DFT results

According to SCAN, the (010) SnSi₂Ge₃ surface in Imm2 (film thickness: 12.0 Å, termination: H) (remark: doubtful: it includes the strain energy of another functional's geometry) has a surface energy relative to the bulk and H2 molecules of 0.255 J/m². At the DFT (LDA) level, the (110) zinc-blende Si₀.₅Ge₀.₅ surface (film thickness: 11.8 Å, termination: H) shows a surface energy relative to the bulk and H2 molecules of 0.184 J/m². According to DFT (PBEsol), the (111) alpha-Ge surface (film thickness: 16.6 Å, termination: H) (remark: doubtful: it includes the strain energy of another functional's geometry) has a surface energy relative to the bulk and H2 molecules of 0.276 J/m². According to revTPSS, the (110) diamond cubic Si surface (film thickness: 9.6 Å, termination: H) (remark: doubtful: it includes the strain energy of another functional's geometry) has a surface energy relative to the bulk and H2 molecules of 0.090 J/m². According to DFT (PBEsol), the (110) zinc-blende Sn₀.₅Ge₀.₅ surface (film thickness: 8.6 Å, termination: H) has a surface energy relative to the bulk and H2 molecules of 0.421 J/m². At the DFT (PBE) level, the (10-10) surface of 4H-SiC in P63mc (5.4 Å film, hydrogen-capped) shows a surface energy relative to the bulk and H2 molecules of -0.080 J/m². According to MACE-MPA-0 (machine-learned potential), the (110) α-Sn surface (film thickness: 9.4 Å, termination: H) has a surface energy relative to the bulk and H2 molecules of 0.358 J/m². According to BLYP, the (110) facet of diamond (C) (film thickness: 3.8 Å, termination: H) has a surface energy relative to the bulk and H2 molecules of -0.898 J/m².